Calculated properties

Compound, Space group, Theory, Remark, Result
CaMg7Cd16Se16S8, "Pm, no. 6", HSEsol, -, computed fundamental gap including spin–orbit effects 2.28 eV; theoretical density 4.64 g/cm^3; formation energy ΔEcp relative to the most competing phases 57 meV per atom
Ag8Al7NbO16, "P-3m1, no. 164", r²SCAN, the magnetic order is undecided, magnetization M 0.0 μB per atom
Li2PbGeS4, "I-42m, no. 121", r²SCAN, -, shear modulus G 20 GPa; elastic modulus (E) 51 GPa
KSbO2, "C2/c, no. 15", r²SCAN, -, shear modulus G 18 GPa; elastic modulus (E) 46 GPa
2H-MoTe2, -, r2SCAN+D4, -, shear modulus G 28 GPa; elastic modulus (E) 67 GPa
(114)-oriented Dy5Zn3 surface, "I4/mcm, no. 140", r²SCAN, -, surface formation energy 1.2 J/m^2
W3Mo5, "Pmm2, no. 25", r²SCAN, -, theoretical density 13.60 g/cm^3; formation energy ΔEcp relative to the most competing phases 7 meV per atom; cohesive energy of the solid 6.51 eV/atom; total DOS at the Fermi energy 0.51 per eV per atom
Cd2GeSe4, "I-4, no. 82", r2SCAN+rVV10, -, magnetization M 0.0 μB per atom
(001)-oriented CuCrP2Te6 surface, "C2, no. 5", r2SCAN+rVV10, -, ionization potential 4.9 eV
(11-28)-oriented DyPtAs surface, "P63/mmc, no. 194", r²SCAN, -, surface formation energy 1.1 J/m^2
GdV2O4, "I41/amd, no. 141", r2SCAN+rVV10, -, bulk modulus 185 GPa
(112)-oriented ZrCuGe2 surface, "P4/nmm, no. 129", the study of adsorption in HSE06+D4 (starting from r2SCAN's structures), -, HSE06+D4 adsorption energy of hydrogen -0.76 eV; energy of adsorption of OH from the D4-corrected HSE06 hybrid functional -1.39 eV; ΔΔE_ads(H − OH) with the D4-corrected HSE06 hybrid functional 0.63 eV
MnIn31Te16S32, "Cm, no. 8", r2SCAN+rVV10, the magnetic order is undecided, maximum magnetic moment on an individual atom 3.87 μ_B; magnetization 0.02 T; E(lowest non-FM order) − E(FM) 0.0 meV per magnetic atom
Hf3ZnC2, P63/mmc, r²SCAN, -, theoretical density 11.47 g/cm^3; formation energy ΔEcp relative to the most competing phases 52 meV per atom; cohesive energy of the solid 6.76 eV/atom; total DOS at the Fermi energy 0.27 per eV per atom
La3U2O10, "Cm, no. 8", r2SCAN+U, -, magnetization M 0.1 μB per atom
(110)-oriented Li8As2Se surface, "Immm, no. 71", r2SCAN+rVV10, -, ionization potential 3.3 eV